Calculated properties

| crystal | space group | system | theory | binding energy (positive if they attract) (Al_Hf(-1) + Mg_Hf(-2) → Al_Hf–Mg_Hf(-3)) [eV] |
|---|---|---|---|---|
| monoclinic HfO2 | P21/c | Al on Hf's site next to Mg on Hf's site | r2SCAN meta-GGA | -0.19 |